{"formula": "ordered CuTa0.5Nb1.5Sb3", "sg": "Fmm2, No. 42", "xc": "PBEsol+DMFT", "highest long-lived on-site d-electron moment in the paramagnetic (PM) phase [μB]": 0.184, "largest unscreened (instantaneous) d-shell local moment [μB]": 1.766, "quasiparticle mass enhancement 1/Z": 1.098}
{"formula": "Mg3Ir2RhIn3", "sg": "P-62m, No. 189", "case": "neutral indium on the iridium site, 27-atom supercell", "xc": "PBEsol+DMFT", "highest long-lived on-site d-electron moment in the paramagnetic (PM) phase [μB]": 0.055, "largest unscreened (instantaneous) d-shell local moment [μB]": 1.093}
{"formula": "Ti8CO4", "sg": "P-4m2, No. 115", "case": "neutral titanium monovacancy (next to 4 O), 26-atom supercell", "xc": "PBEsol+DMFT", "highest long-lived on-site d-electron moment in the paramagnetic (PM) phase [μB]": 0.196, "largest unscreened (instantaneous) d-shell local moment [μB]": 1.597}
{"formula": "Fe2Co2SiGe", "sg": "Pmn21", "xc": "PBEsol+DMFT", "highest long-lived on-site d-electron moment in the paramagnetic (PM) phase [μB]": 1.753, "largest unscreened (instantaneous) d-shell local moment [μB]": 2.278, "quasiparticle mass enhancement 1/Z": 3.074}
{"formula": "Fe2ZnAl", "sg": "P4/mmm, No. 123", "case": "neutral zinc on the aluminum site, 32-atom supercell", "xc": "PBEsol+DMFT", "highest long-lived on-site d-electron moment in the paramagnetic (PM) phase [μB]": 1.849, "largest unscreened (instantaneous) d-shell local moment [μB]": 2.304}
{"formula": "MnPd2O6", "sg": "P-31m, No. 162", "case": "2D form, 1 layer thick", "xc": "PBEsol+DMFT", "highest long-lived on-site d-electron moment in the paramagnetic (PM) phase [μB]": 2.940, "largest unscreened (instantaneous) d-shell local moment [μB]": 3.138}
{"formula": "chromium dinitride (CrN2)", "sg": "P-6m2, No. 187", "case": "(11-20) surface plane, d_slab = 8.0 Å", "xc": "PBEsol+DMFT", "highest long-lived on-site d-electron moment in the paramagnetic (PM) phase [μB]": 2.881, "largest unscreened (instantaneous) d-shell local moment [μB]": 3.217}
{"formula": "La3Pt2NiSn3", "sg": "P-62m", "case": "(10-10) surface, 6.6 Å film", "xc": "PBEsol+DMFT", "highest long-lived on-site d-electron moment in the paramagnetic (PM) phase [μB]": 0.080, "largest unscreened (instantaneous) d-shell local moment [μB]": 1.004, "quasiparticle mass enhancement 1/Z": 1.051}